DFT results

- BaHf2O5 (barium hafnium oxide) (C2/m), hafnium self-interstitial (Hf_i), in the growth that favours it most: r2SCAN with HSE06 band edges (remark: further charges may be stable) formation energy with Fermi level in mid gap -3.54 eV
- MgCd2ZnO4 (Imma), Mg on Zn's site, in the growth that favours it most: r2SCAN with HSE06 band edges (remark: Its formation energy is below zero at every Fermi level, so either the crystal takes up this defect in bulk, or a competing phase that would limit it isn't listed) formation energy with Fermi level in mid gap -0.22 eV
- Sr3SnAs4 (Pnma), Sn vacancy, in the growth that favours it most: r2SCAN+rVV10 with HSE06 band edges (remark: further charges may be stable) formation energy with Fermi level in mid gap 0.44 eV
- SrLaSbTe (R3m), antimony-on-tellurium antisite defect (SbTe), in the growth that favours it most: r2SCAN+rVV10 with HSE06 band edges formation energy with Fermi level in mid gap -0.03 eV
- spinel Y2MgS4 (Fd-3m), calcium-on-yttrium substitution (CaY), in the growth that favours it most: r2SCAN with HSE06 band edges (remark: further charges may be stable) formation energy with Fermi level in mid gap 0.72 eV
- Cd(HF)(AsF6)2 (P2_1/c), indium-on-cadmium substitution (InCd), in the growth that favours it most: r2SCAN with HSE06 band edges formation energy with Fermi level in mid gap -0.35 eV
- Sr2Sb2O2Se3 (C2/m), lithium-on-strontium substitution (LiSr), in the growth that favours it most: r2SCAN with HSE06 band edges (remark: By its imaginary polar vibration the perfect crystal would distort at 0 K, and these numbers are for the undistorted form) formation energy with Fermi level in mid gap -0.17 eV
- Ba2AgSb (barium silver antimonide) (Fm-3m), nitrogen-on-antimony substitution (NSb), in the growth that favours it most: r2SCAN+rVV10 with HSE06 band edges formation energy with Fermi level in mid gap 2.18 eV
- InGaN2 (I-42d), interstitial N, in equilibrium with the phases into which the crystal would decompose: r2SCAN with HSE06 band edges (remark: further charges may be stable) formation energy with Fermi level in mid gap 3.20 eV
- GaAl2N3 (gallium aluminum nitride) (Cc), silicon-on-aluminum substitution (SiAl), site 4a at 0.5 0.08 0.5, in the growth that favours it most: r2SCAN with HSE06 band edges formation energy with Fermi level in mid gap -0.47 eV
- AgIn3P2Se2 (P-4m2), nickel-on-indium substitution (NiIn), site 1d at 0 0 0.5, in the growth that favours it most: r2SCAN+rVV10 with HSE06 band edges (remark: further charges may be stable) formation energy with Fermi level in mid gap 2.04 eV
- SrCuSeF (P4/nmm), hydrogen interstitial (H_i), in the growth that favours it most: r2SCAN with HSE06 band edges formation energy with Fermi level in mid gap 2.23 eV